Computed values

We ran HSEsol on LaAg2Al2 [I4/mmm] (at 6 GPa) and found that its lowest optical phonon frequency at Γ (imaginary shown as negative) is 64.99 cm⁻¹.
When AgCu₂Pt [I4̄m2] is calculated with r²SCAN, the ΔEf is 0.0 eV per atom.
We ran HSE on PdGa₇ [Fm3̄m] and found that its atomic volume is 17 Å³ per atom.
When Ag₄Si [I4̄2m] is calculated with GGA-PBEsol, the B0 is 104 GPa.
When antiperovskite La₃AlC is calculated with HSE (remark: doubtful: it includes the strain energy of another functional's geometry), the ΔEf is -0.3 eV per atom.
We ran HSE on NaRuF₆ [R3̄] (remark: doubtful: it relaxed to a cell whose proportions differ from the given one's by over 8%) and found that its lowest optical phonon frequency at Γ (imaginary shown as negative) is 33.23 cm⁻¹.
We ran GGA-PBEsol on LiNbPtHg [F4̄3m] and found that its C44 is 94.41 GPa, its polycrystalline Poisson's ratio ν (Hill average) is 0.347, its polycrystalline longitudinal sound velocity is 4.257 km s⁻¹, its polycrystalline shear wave velocity is 2.060 km s⁻¹ and its Debye temperature derived from elastic moduli is 275.1 K.
We ran HSE on BeHg₆Te₇ [R3m] and found that its computed energy gap is 0.2 eV.
When Ca₂Rh₃Co [R3̄m] is calculated with r²SCAN+rVV10, the magnetic moment per atom is 0.4 μ_B/atom.
We ran r²SCAN+rVV10 on MoNiGa [I4mm] and found that its in-plane ρ0 × λ (⊥ c) is 8.542 10⁻¹⁶ Ω m² and its ρλ along the c-axis is 12.67 10⁻¹⁶ Ω m².
When CdSnZn2Te4 [C2/m] is calculated with GGA-PBEsol, the ΔEf is -0.2 eV per atom.
We ran GGA-PBEsol on ordered Hf₀.₅Zr₀.₅Al [Amm2] and found that its B0 is 118 GPa.
When GeSiO4 [Cmmm] (at 4 GPa) is calculated with r²SCAN, the atomic volume is 8 Å³ per atom.
We ran GGA-PBEsol on In₃Al₂N₂P₃ [R3m] and found that its C44 is 34.08 GPa, its polycrystalline Poisson's ratio ν (Hill average) is 0.312, its Vickers hardness (empirical model) is 5.986 GPa, its polycrystalline longitudinal sound velocity is 5.676 km s⁻¹, its polycrystalline shear wave velocity is 2.965 km s⁻¹ and its Debye temperature derived from elastic moduli is 369.3 K.
When InHfSb [P4/nmm] is calculated with GGA-PBEsol (remark: without LO-TO splitting), the highest optical phonon frequency at Γ is 172 cm⁻¹.
When Ti₅VC₃ [P31m] is calculated with HSE, the atomic volume is 13 Å³ per atom.
When Zr₂Ti₂GeSi [P4mm] is calculated with r²SCAN, the lowest optical phonon frequency at Γ (imaginary shown as negative) is 132.9 cm⁻¹.
When BaSb₂O₆ [P4/mmm] is calculated with AM05, the computed energy gap is 0.0 eV.
When ScAlRh₂ [Fm3̄m] (on the lattice of ScZrRh2) is calculated with MS2, the mean density of states in a window of roughly ±0.2 eV centred on EF is 0.185 states/eV per atom and the average vF is 4.670 10⁵ m/s.
We ran rev-vdW-DF2 on Zr₂SSe₂Te [P3m1] and found that its ΔEf is -1.3 eV per atom.
We ran vdW-DF2 on Sc₂CF₂ [R3̄m] (+2.25% biaxial strain in the (0001) plane) (remark: without LO-TO splitting) and found that its highest optical phonon frequency at Γ is 605 cm⁻¹.
We ran r²SCAN-L on ordered GaAs₀.₄Sb₀.₆ [I4̄m2] (remark: doubtful: it includes the strain energy of another functional's geometry) and found that its ΔEf is -0.3 eV per atom.
When HfSi₃C₄ [P4̄m2] is calculated with GGA-PBEsol (remark: doubtful), the ε(0) is 14.
We ran optB88-vdW on LaScN₂ [P3m1] (remark: doubtful: it includes the strain energy of another functional's geometry) and found that its ΔEf is -1.7 eV per atom.
We ran r²SCAN on YNaOS [R3̄m] and found that its atomic volume is 18 Å³ per atom.
When TaWMo₂C₄ [P2/m] is calculated with r²SCAN, the computed energy gap is 0.0 eV.
We ran r²SCAN+D3(BJ) on Sb2Te3 [Pnma] and found that its me* is 0.38 m₀.
When Na₂In₂OSe₃ [C2] is calculated with HSE, the ΔEf is -1.1 eV per atom.
When ScPdNiIn [F4̄3m] is calculated with TPSS, the ΔEf is -0.6 eV per atom.
We ran PBEsol+SOC on SrPt3Zn2 [P6/mmm] and found that its computed energy gap is 0.0 eV.
We ran SevenNet-l3i5 (machine-learned potential) on Pd₅Pb₇ [I4mm] and found that its G_VRH is 13.21 GPa, its Young's modulus E in the Hill approximation is 37.39 GPa, its C11 is 97.05 GPa, its C12 is 72.35 GPa, its C13 is 59.75 GPa and its C33 is 89.96 GPa.
When ScInN2 [P3m1] (-4.5% uniaxial strain along [1-100], other dimensions held) is calculated with r²SCANh, the computed Eg (direct) is 2.454 eV.